Computed values

r²SCAN+U gives monoclinic Na2CuTiO4 (sodium copper titanium oxide) in #12 a shear modulus G of 69 GPa and a Young's modulus of 172 GPa.

DFT-r2SCAN gives orthorhombic Be2BO2(BO3) in #46 a bulk elastic modulus of 147 GPa.

In the lab, Rh2Ge (PbCl2 type, Pnma) shows a density of 11.2 g/cm³ (X-ray). DFT-r2SCAN predicts that Rh2Ge in Fm-3m has a crystal density of 9.92 g/cm³, a formation energy ΔE_cp relative to the most competing phases of 61 meV/atom and a N(E_F) of 0.59 per eV per atom.

DFT-r2SCAN gives KAsP2S6 in P1 a crystal density of 2.21 g/cm³ and an atomisation energy per atom of 3.30 eV per atom.

r²SCAN+rVV10 predicts that hexagonal MoB2S4 in #187 has a mean atomic volume of 15.5 Å³ per atom.

DFT-PBEsol predicts that monoclinic Ti7Ta3C8 (titanium tantalum carbide) in #6 has an E_f of -0.84 eV per atom.

DFT-r2SCAN predicts that tetragonal HgBe4Te5 (mercury beryllium telluride) in #119 has an E_f of -0.38 eV per atom.

DFT-r2SCAN predicts that tetragonal GaAlP2 (gallium aluminum phosphide) in #115 has an E_f of -0.63 eV per atom.

r²SCAN+rVV10 predicts that cubic Y4SbTe3 in #221 has an a-axis plasma frequency of 4.97 eV, a plasma frequency along the b axis of 4.97 eV, a c-axis plasma energy ħω_p of 4.97 eV and an ω_p (maximum over directions) of 4.97 eV.

r²SCAN+U predicts that orthorhombic Ti3O4 (titanium oxide) in #36 has a maximum local magnetic moment of 1.22 μB, a spontaneous magnetization of 0.00 T and a magnetic energy difference ΔE = E_other − E_FM (lowest-energy other order) of -109 meV per magnetic atom.

Meep, on r²SCAN with the gap of HSE06 predicts that tetragonal KNbN2 (potassium niobium nitride) in #122 (gap: HSE06, wavelength: 248, period: 100, width: 30, height: 150) has a wire-grid polarizer extinction ratio at 248 nm of 19.9 dB and a transmittance of the wire-grid polariser at a wavelength of 248 nm of 44 %.

TASK predicts that MgSc2O4 in Fd-3m has a TASK-calculated energy separation between the lowest direct gap and the fundamental gap of 0.00 eV.